DyP5 (space group P21/m), (10-1) surface, ending in P over DyP2 | r²SCAN | outer atoms move out from slab middle (P): 0.23 Å
V6O13 (space group C2/m, #12), (20-1) surface plane, half a plane of O termination above V | r²SCAN | outer atoms move out from slab middle (O): 0.27 Å
ordered GeSe0.5S0.5 (space group P2_1/m, #11), (001) surface plane, Ge termination above Se | r2SCAN+rVV10 | outer atoms move out from slab middle (Ge): -0.04 Å
Ba2CaPt7B2 (space group R-3m, #166), (0001) surface plane, half a plane of Pt termination above Ba | r²SCAN | outer atoms move out from slab middle (Pt): -0.22 Å
2H-YCuO2 (space group P6_3/mmc, #194), (10-10) surface plane, CuO2 termination above 2 Y | r²SCAN | outer atoms move out from slab middle (Cu): -0.14 Å | outer atoms move out from slab middle (O): -0.12 Å
Mg2Rh3Te (space group P-3m1, #164), (0001) surface plane, half a plane of Te termination above Rh | r²SCAN | outer atoms move out from slab middle (Te): -0.07 Å
Ti3S4 (space group P6_3/m, #176), (11-20) surface plane, half a plane of S termination above Ti | r²SCAN | outer atoms move out from slab middle (S): 0.09 Å
CaBi2O4 (space group C2/c), (10-1) surface, ending in O over O and Ca2Bi2 | r²SCAN | outer atoms move out from slab middle (O): -0.10 Å
Zr2Sn (space group Pnma, #62), (001) surface plane, Zr termination above Sn | r²SCAN | outer atoms move out from slab middle (Zr): -0.29 Å
CsSb2F7 (space group C2/c, #15), (100) surface plane, half a plane of Cs termination above F | r²SCAN | outer atoms move out from slab middle (Cs): -0.42 Å
Ca5MoN5 (space group Pbcm, #57), (011) surface plane, Ca termination above Ca, CaN, N, CaMo, N, N and Ca2N | r²SCAN | outer atoms move out from slab middle (Ca): -0.08 Å
Li2MgBr4 (space group Cmmm, #65), (110) surface plane, half a plane of Li termination above 2 Br | r²SCAN | outer atoms move out from slab middle (Li): -0.65 Å
orthorhombic SiS2, (100) surface plane, S termination above Si | r2SCAN+rVV10 | outer atoms move out from slab middle (S): 0.06 Å
AgHg2AlTe4 (space group I-42m, #121), (110) surface plane, half a plane of Hg termination above Te | r2SCAN+rVV10 | outer atoms move out from slab middle (Hg): -0.98 Å
VNi4P16 (space group C2/c, #15), (001) surface plane, half a plane of V termination above P | r²SCAN | outer atoms move out from slab middle (V): -0.32 Å
cubic Laves phase HfCr2, (100) surface plane, half a plane of Cr termination above Hf | r²SCAN | outer atoms move out from slab middle (Cr): 0.04 Å
LaCuMgFeO6 (space group Pc), (010) surface, ending in O over O and La | r²SCAN | outer atoms move out from slab middle (O): -0.27 Å
Mo2Si (space group I4/mcm), (101) surface, ending in Mo over Si | r²SCAN | outer atoms move out from slab middle (Mo): -0.28 Å
Ni3Fe4(PO4)6 (space group P-1, #2), (010) surface plane, half a plane of O termination above half a plane of O and FeO | r2SCAN+U | outer atoms move out from slab middle (O): -0.12 Å
Tb6IrBr10 (space group P-1, #2), (201) surface plane, TbBr3 (out of Tb6IrBr10) termination above Tb5IrBr7 (out of Tb6IrBr10) and Tb6IrBr10 | r2SCAN+rVV10 | outer atoms move out from slab middle (Tb): -0.01 Å | outer atoms move out from slab middle (Br): 0.01 Å
CaV2O4 (space group C2221), (110) surface, ending in O over 2 V | r2SCAN+U | outer atoms move out from slab middle (O): 0.23 Å
β-Be3N2, (10-10) surface plane, Be2N termination above Be2N2 | r²SCAN | outer atoms move out from slab middle (N): -0.04 Å
La2Ag3Ga (space group Pmm2, #25), (010) surface plane, half a plane of LaAg2 termination above LaAgGa | r²SCAN | outer atoms move out from slab middle (La): -0.33 Å
Hg2CdS3 (space group Cmc2_1, #36), (110) surface plane, HgCdS2 termination above Hg2S2 | r2SCAN+rVV10 | outer atoms move out from slab middle (S): 0.10 Å | outer atoms move out from slab middle (Cd): -0.61 Å | outer atoms move out from slab middle (Hg): -0.20 Å